DFT results

Q: What does HSE06 on r2SCAN geometries give for a Zn atom (bonded to 5 O; to 4 O without the defect; 3.65 Å from the defect) at an O vacancy holding two H (charge 0; as two H on metals; the missing O was bonded to 2 Ga and 1 Zn; nearest metals Zn at 1.9 Å, Ga at 1.9 Å, Ga at 2.1 Å, Ga at 3.0 Å and Ga at 3.1 Å) in amorphous In-Ga-Zn oxide (In:Ga:Zn = 1:1:4) (remark: such values missed their lab check; a learned potential made the glass; includes a lasting rearrangement of the glass; the sign means little, as η is near 1)?
A: The ⁶⁷Zn NMR quadrupolar coupling parameter C_Q is 12.4 MHz.

Q: What does DFT (r2SCAN) give for a single H2O inserted into amorphous In-Ga-Zn oxide (2:3:1 cation ratio) as an intact molecule or an OH pair (at a site beside a void where it rests at charge 0 as two hydroxyls, with O bonded to In at 2.09 Å, In at 2.21 Å, and O bonded to Zn at 1.94 Å, In at 2.14 Å, Fermi level at the conduction band minimum, against water vapour) (remark: a learned potential made the glass; not checked against measurements, and a related check on crystals missed; without dispersion; one site in one model)?
A: The formation energy in charge state 0 is -0.99 eV.

Q: What does ωB97M-V//ωB97X-D3(BJ) give for gaseous Ru(CO)4(thf) (name: tetracarbonyl(tetrahydrofuran)ruthenium)?
A: The Ru(4d) character of the hole left by vertical ionisation is 50 %, the C(2p) character of the hole left by vertical ionisation is 21 %, the O(2p) character of the hole left by vertical ionisation is 14 %, the C(2s) character of the hole left by vertical ionisation is 10 %, the share of the vertical-ionization hole orbital not accounted for by the isolated atoms' occupied shells is 5 % and the rms radius of the hole orbital for vertical ionization is 1.8 Å.

Task: estimate the RPBE on rescaled r2SCAN geometries result for a substrate-free layer, 1.29 nm thick, parallel to the (100) plane of NiAl in Pm3̄m (ordered array of 6.1 oxygen adatoms per nm² on the upper face of 9 atomic layers ending in aluminum on both sides).
Answer: density of states at the Fermi energy per conductor atom 0.535 states/(eV atom)

Task: estimate the rev-vdW-DF2//r2SCAN+rVV10 result for the reaction O-H* + Ti(OiPr)4 → O-Ti(OiPr)3* + iPrOH (first ligand exchange) on monoclinic ZrO₂(001) with a bridging hydroxyl coverage of 7.5 OH/nm² (periodic surface cell, 1.07 nm²) (remark: not checked against measurements).
Answer: E_ads before reaction (negative = bound) -1.93 eV, net reaction energy including product desorption, from separated reactants to separated products -0.80 eV, energy of reaction from isolated reactants to isolated products, at the best site identified -1.92 eV, energy of the adsorbed products relative to the separated reactants, before desorption -1.81 eV and E_des of the gaseous product 1.01 eV

Task: estimate the r2SCAN+rVV10 with HSE06 band edges result for Mo on In's site in zinc-blende InP in F-43m.
Answer: ZPL position for hole capture by a center of charge 0 1.06 eV, Franck–Condon relaxation energy on hole trapping by the 0 charge state 0.10 eV and emission linewidth at 300 K for hole capture by the 0 charge state 0.17 eV

Q: What does DFT (PBEsol) give for polar orthorhombic (Pca21) Hf0.5Zr0.5O2 with Ge on 6.25% of the cation sites ((111) film at 0% biaxial strain, one quasi-random Hf15Zr15Ge2O64 cell, uniform polarization reversal with the polar and spacer layers swapping roles) (remark: not checked against measurements; another path to the same state is lower)?
A: The ferroelectric switching energy barrier is 50.7 meV per formula unit.

Q: What does transition-state theory on RPBE//r2SCAN+rVV10 give for the reaction C (second layer) + Si (top layer) → C (top layer) + Si (second layer) (direct exchange between the top two layers; the two bonded atoms swap places directly, with no adatom or vacancy to help) on Cl-covered Si(001)-2×1 (2.36 nm² cell) (remark: not checked against measurements)?
A: The log₁₀ of the first-order rate constant for barrier crossing at 400 °C, in s⁻¹ is -9.9, the log₁₀ of the first-order rate constant for barrier crossing at 600 °C, in s⁻¹ is -4.5, the log₁₀ of the first-order rate constant for barrier crossing at 800 °C, in s⁻¹ is -1.2 and the log₁₀ of the first-order rate constant for barrier crossing at 1000 °C, in s⁻¹ is 1.1.

Task: estimate the rev-vdW-DF2//r2SCAN+rVV10 result for the reaction [C2H3O2]* + Ru(EtCp)2 → EtCp* + [C2H3O2]Ru(EtCp)* (Ru(EtCp)2 = bis(ethylcyclopentadienyl)ruthenium) at a full inhibitor layer of acetic acid (bound by AcOH → C2H3O2* + ½ H2; 6.7 per nm²) on pristine Cu(111) (simulation cell cross-section 1.48 nm²) (remark: not checked against measurements; a surface atom is drawn up, over an unknown barrier; from a constrained structure, not a true saddle).
Answer: apparent barrier (transition state vs. separated reactants) 4.14 eV and activation barrier from the adsorbed state 4.54 eV

Q: What does transition-state theory on r2SCAN+rVV10 give for one CO2 molecule in amorphous SiOCN with 11 at.% H (Si₄₀O₄₀N₁₈C₁₀H₁₄ model) (at one cell's bottleneck, in a ring of 11 Si, 1 C, 3 N and 7 O atoms, centred 2.17 Å from the nearest atom of the undisturbed glass, closest contact C to H 2.32 Å) (remark: not checked against measurements; the glass is a bond-switching model; may hold only below about 10^3 Pa; for the intact gas, which may also react with the glass; uncertain by an order of magnitude or more; a real film may be far more permeable)?
A: The decadic logarithm of the gas permeability coefficient in mol·m⁻¹·s⁻¹·Pa⁻¹ for that cell at infinite dilution and 25 °C is -15.4.

Q: What does ωB97X-D3(BJ) give for the gas-phase oxidative-addition TS for Ni(PF₃)₃ + HI → NiHI(PF₃)₃ (step 2 of 2 on the singlet surface)?
A: The distance between the I and H atoms whose bond is broken in the reaction is 2.04 Å, the Mayer bond order (MBO) of the I–H bond cleaved during the reaction is 0.31, the nickel–iodine distance for the bond that the reaction forms is 2.51 Å, the nickel-iodine bond order from Mayer analysis for the bond that the reaction forms is 0.77, the nickel–hydrogen distance for the bond that the reaction forms is 1.49 Å and the nickel-hydrogen bond order from Mayer analysis for the bond that the reaction forms is 0.55.

Task: estimate the PBE0-D3(BJ)//ωB97X-D3(BJ) result for the gas-phase dissociative ionization e⁻ + NHtBu → tBu⁺ + NH + 2 e⁻ (parent molecule: tert-butylaminyl radical) (remark: not checked against measurements).
Answer: thermochemical threshold E_th(0 K) 9.94 eV

Q: What does DFT (r2SCAN) give for the (Oᵢ–Hᵢ) defect complex in β-Ga₂O₃ in C2/m (q = -1) (remark: such values missed their lab check, which had only other elements)?
A: The initial-state Ga 2p core-level shift (CLS) in binding energy vs. pristine bulk, mean over 2 atoms 2.2 Å from the defect centre is -0.85 eV, the initial-state chemical shift of the gallium 2p binding energy for one atom 2.4 Å from the centre of the defect, referenced to the perfect lattice is -0.28 eV, the initial-state chemical shift of the gallium 2p binding energy for one atom 2.6 Å from the centre of the defect, referenced to the perfect lattice is 0.04 eV and the initial-state Ga 2p core-level shift (CLS) in binding energy vs. pristine bulk, mean over 2 atoms 2.7 Å from the defect centre is -0.06 eV.

Q: What does rev-vdW-DF2 give for subsurface O_i below the stepped Ir(211) surface (weakest-bound of 7 O_ads per cell (9.6 nm⁻²) taken to its lowest-energy site with depth between 2.15 and 4.3 Å, the rest remaining O_ads)?
A: The height of the oxygen atom over the uppermost atoms of the pristine surface is -2.95 Å, the shortest O–Ir distance is 1.96 Å, the distance between O and its nearest O neighbour in the adsorbed layer is 4.31 Å and the Bader charge on O is -0.84 e.

Q: What does r2SCAN+rVV10//rev-vdW-DF2 give for C2H6 adsorbed on N/Ti-terminated TiN(100) (remark: the same calculation in rev-vdW-DF2 missed its lab check)?
A: The adsorption energy (negative values indicate binding) is -0.32 eV and the formation energy w.r.t. CH₄(g) + H₂(g) is 0.48 eV.

Q: What does HSE06-D3//r2SCAN+rVV10 give for hexafluorobutadiene adsorbed on fluorinated α-Al2O3(0001), with 15.3 bridging F per nm² (coverage 0.73 per nm², intact) (remark: not checked against measurements)?
A: The E_ads (negative for stable adsorption) is -0.34 eV.

Q: What does HSE06 on r2SCAN geometries give for an O atom (bonded to 3 Zn at 1.89 to 1.92 Å) in amorphous Ga-Zn-O with Ga:Zn = 1:5 (melt-quench model no. 1, without defects) (remark: such values missed their lab check; a learned potential made the glass)?
A: The ¹⁷O quadrupolar coupling constant C_Q is 4.58 MHz.

Q: What does HSE06-D3(BJ)//r2SCAN+rVV10 give for the etch step *NH + HBr(g) → Br (on 1 Ga) + *NH-H (HBr splitting its H-Br bond; once the site has reacted with 1 HBr) on unpassivated GaN(101̄0) surface (supercell cross-section 0.99 nm²)?
A: The calculated gap between the highest occupied and lowest unoccupied levels of the thin slab before reaction, including surface states is 2.89 eV, the highest occupied orbital energy of the initial slab on the absolute vacuum scale is -6.81 eV, the LUMO level of the slab before the etch step (E_vac = 0) is -3.92 eV, the calculated band gap of the thin slab at the transition state, including surface states is 2.77 eV and the calculated E_g of the thin slab with adsorbed products, surface states included is 2.95 eV.

Task: estimate the r2SCAN+rVV10 result for a surface Rh atom (bonded to 9 Rh, and to Cl of the adsorbate; level with the adsorbate-free surface's top heavy atom; one of 3 alike) beside reacted SiMe3Cl (split into C2H6Si (on Rh), CH3 (on Rh) and Cl (on Rh)) on bare Rh(111) (coverage 1.01 per nm²) (remark: other products may be lower).
Answer: smallest bond length d(Rh–Rh) 2.66 Å, longest Rh–Rh bond length 2.71 Å and surface–adsorbate Rh–Cl bond length 2.45 Å

Task: estimate the r2SCAN molecular dynamics result for the recoil ejection of H from the surface of Si(100)-(2×1), with one NH2 and one H on each dimer, and every NH2 on the same side of the row (single recoil event of 5.447 eV, outermost H knocked outward at 0° to the surface normal, 1 H-N bond to the substrate, 1.18 nm² supercell at 0 K).
Answer: restoring force on H at 1.76 fs 4.96 eV/Å, restoring force on H at 4.1 fs 4.28 eV/Å, restoring force on H at 8.45 fs 0.44 eV/Å, restoring force on H at 14.72 fs 0.02 eV/Å and restoring force on H at 21.06 fs 0.03 eV/Å

Q: What does B2GP-PLYP-D3(BJ)//ωB97X-D3(BJ) give for gaseous TiMe⁻ (triplet, anion of: methyltitanium) (remark: the singlet is spin-contaminated, so the true gap is probably about twice this)?
A: The singlet energy relative to the triplet (without ZPE) is 0.50 eV.

Q: What does DD-PBE0 on HSE06 geometries give for the (Fᵢ–P_Si) defect complex in α-quartz SiO₂ in P3₂21 (charge +1, spin 1/2, about C1 symmetry, nucleus: Si with 4 O at 1.62 to 1.88 Å and 1 F at 1.64 Å, 1.88 Å from the atom with the most spin) (remark: HSE06, which gave the structure, may spread the hole too far; the isotropic part lacks core polarization)?
A: The Fermi-contact hyperfine coupling a for silicon-29 is 13.9 MHz and the silicon-29 dipolar hyperfine coupling constant (A∥ − A_iso)/2 is -0.47 MHz.

Q: What does rev-vdW-DF2 give for substitutional Ti at the Mo site 4.1 Å below the Si-terminated Mo₃Si(110) surface?
A: The height of the titanium atom over the uppermost atoms of the pristine surface is -4.09 Å, the off-site relaxation distance of titanium is 0.02 Å, the shortest Ti–Mo distance is 2.41 Å, the shortest Ti–Si distance is 2.72 Å, the Bader charge on Ti is 1.06 e and the largest shift in a host atom's position is 0.04 Å.

Task: estimate the DFT (r2SCAN) result for InGaZnO₄:Al (R3m, 25% substitution on the In site, [Al] = 3.1×10²¹ cm⁻³) (Ga/Zn layer-ordered crystal, periodic neutral dopants, pristine r2SCAN cell, no SOC) (remark: the same calculation in HSE06 missed its lab check).
Answer: calculated change in the gap between the host-like VBM and CBM on doping 0.040 eV

Q: What does optB88-vdW//rev-vdW-DF2 give for an adlayer of RuCp on Ru/Si-terminated CsCl-type RuSi(110) (cell cross-section 0.97 nm^2) (remark: not checked against measurements; at best metastable in rev-vdW-DF2; a forced packing, past saturation)?
A: The mean energy of formation per adsorbate from Ru(s), CH₄(g) and H₂(g) at 5.1 per nm² is 6.50 eV.

Q: What does harmonic transition-state theory on RPBE//rev-vdW-DF2 give for the reaction Ru(EtCp)(dmpd)* → Ru(EtCp)* + dmpd* on Ru(0001) precovered with 10.1 H per nm² (1.59 nm² cell, dmpd: 2,4-dimethylpentadienyl) (remark: the search may have missed a lower arrangement of the layer; any barrier to entering the layer is left out; only an estimate, as no saddle converged; may be too fast, as any rise to the separated fragments isn't counted; further bonds break past the saddle)?
A: The log10 of the reactive sticking coefficient at 300 °C, neglecting site blocking by the layer is -19.6.

Q: What does RPBE + a Boltzmann size-effect model give for D022 TaNi₃ in I4/mmm (orientation-averaged, single crystal, diffuse surface scattering (p = 0)) (remark: not checked against measurements; its bulk resistivity comes from a calculation that missed its lab check)?
A: The 295 K resistivity of a square nanowire, 5 nm × 5 nm cross-section is 39.0 μΩ·cm, the 295 K resistivity of a square nanowire, 10 nm × 10 nm cross-section is 24.7 μΩ·cm, the 295 K resistivity of a square nanowire, 20 nm × 20 nm cross-section is 17.4 μΩ·cm and the 295 K resistivity of a square nanowire, 50 nm × 50 nm cross-section is 13.2 μΩ·cm.

Task: estimate the HSE06 on r2SCAN geometries result for a Ga atom (bonded to 4 O; 2.52 Å from the defect) at an O vacancy (charge +2; the missing O was bonded to 1 Ga and 2 Zn; nearest metals Zn at 2.2 Å, Zn at 2.4 Å, Ga at 2.5 Å, Ga at 2.7 Å and Ga at 2.7 Å) in a-InGaZnO₄ model prepared by cooling at 270 K/ps (remark: such values missed their lab check; a learned potential made the glass; includes a lasting rearrangement of the glass).
Answer: ⁷¹Ga NMR quadrupolar coupling parameter C_Q 27.3 MHz

Q: What does LAK on r2SCAN geometries give for an O atom (bonded to 2 In and 1 Ga; 3.17 Å from the defect) at interstitial H (charge -1; as H on metal; nearest metals In at 1.7 Å, In at 2.0 Å, Ga at 3.2 Å, Ga at 3.5 Å and In at 3.5 Å) in amorphous In-Ga oxide (In:Ga = 1:1) (remark: such values missed their lab check; a learned potential made the glass; usually not the lowest form at this charge; includes a lasting rearrangement of the glass)?
A: The ¹⁷O quadrupolar coupling constant C_Q is 4.72 MHz.

Task: estimate the ωB97M-V/SMD//B3LYP-D4 result for the aqueous cleavage of the Si-O bond of Si(OH)-O at a bridgehead of the cage Si(OSiH2O)3SiH (a cluster model of SiO2) by OH⁻ (1 M etchant, 3 more waters treated explicitly, associative channel) (remark: this method missed its lab check).
Answer: overall free-energy barrier ΔG‡ (25 °C, largest climb from the reactants or any earlier minimum) 63.3 kJ mol⁻¹, log10 of the per-bond transition state theory rate in s⁻¹ at 25 °C in 1 M etchant 1.7 and base-10 logarithm of the second-order rate constant per bond in L/(mol·s) from the Eyring equation at 25 °C and infinite dilution 4.8

Task: estimate the LAK result for Li₄RhH₄ in I4/m (crystal structure from r2SCAN).
Answer: v_F (Fermi-surface average) 6.75 ×10⁵ m/s

Task: estimate the r2SCAN+rVV10//rev-vdW-DF2 result for Pt(MeCp)(CH3) adsorbed on Si-terminated PtSi(011) (axes b < a < c) (remark: the same calculation in rev-vdW-DF2 missed its lab check).
Answer: formation energy relative to Pt(s), CH₄(g) and H₂(g) 6.48 eV